Q: What does DFT-PBEsol give for the (110) face of lithium scandium iridium antimonide LiScIrSb (F-43m, No. 216) (film thickness 9.0 Å)?
A: The E_vac − EF is 2.79 eV.

Q: What does DFT (r2SCAN) give for the (100) face of intermetallic WCo2Ni (I4/mmm, No. 139) (film thickness 9.0 Å)?
A: The E_vac − EF is 4.82 eV.

Task: estimate the DFT (r2SCAN) result for a slab model of the (100) surface of strontium palladium silicide SrPd2Si2 (ca. 8 Å thick, outermost palladium exchanged for zinc).
Answer: E_vac − EF 3.81 eV

Task: estimate the DFT-PBEsol result for the (11-20) surface of Ru2RhCo3 (P3m1) (7.9 Å film).
Answer: E_vac − EF 4.52 eV

Q: What does DFT (r2SCAN) give for a slab model of the (11-20) surface of intermetallic TiAuAl (ca. 9 Å thick, outermost aluminum exchanged for gallium)?
A: The E_vac − EF is 4.67 eV.

Q: What does DFT (r2SCAN) give for the (010) surface of Pd2Au3Sn2 (C2/m) (5.2 Å film)?
A: The E_vac − EF is 4.67 eV.

Task: estimate the hybrid DFT (HSE06) result for the (100) face of intermetallic VCr7 (I4/mmm, No. 139) (film thickness 4.0 Å).
Answer: E_vac − EF 4.74 eV

Q: What does hybrid DFT (HSE06) give for the (001) face of barium indium antimonide BaInSb (Pnma, No. 62) (film thickness 9.9 Å)?
A: The E_vac − EF is 3.29 eV.

Task: estimate the HISS result for a (0001) film of Sc2Ni6Si (about 11 Å thick (on the ordered crystal's own axes), with Fe for the outermost Ni) (remark: doubtful).
Answer: E_vac − EF 4.58 eV

Task: estimate the DFT (LDA) result for a two-dimensional (2D) nanosheet of V2CS2 (P-3m1, No. 164) (2-layer).
Answer: E_vac − EF 5.75 eV

Task: estimate the hybrid DFT (HSE06) result for the (0001) face of intermetallic CoPt2Al4 (R-3m, No. 166) (film thickness 20.3 Å).
Answer: E_vac − EF 4.33 eV

Task: estimate the r2SCAN+rVV10 result for the (001) surface of CaNiIn2 (Cmcm) (15.0 Å film).
Answer: E_vac − EF 4.20 eV

Task: estimate the MS-B86bl result for the (100) face of Hf6C3N2O (C2/m, No. 12) (film thickness 20.5 Å).
Answer: E_vac − EF 2.22 eV

Task: estimate the DFT (r2SCAN) result for the (11-20) face of CrWCN (P3m1, No. 156) (film thickness 8.4 Å).
Answer: E_vac − EF 4.67 eV

Q: What does r2SCAN+D4+SOC give for the (100) face of silver telluride Ag3Te (I4/mmm, No. 139) (film thickness 10.7 Å)?
A: The E_vac − EF is 4.28 eV.

Q: What does DFT (r2SCAN) give for the (110) face of intermetallic Ti2RuAu (P4/mmm, No. 123) (film thickness 10.7 Å)?
A: The E_vac − EF is 4.32 eV.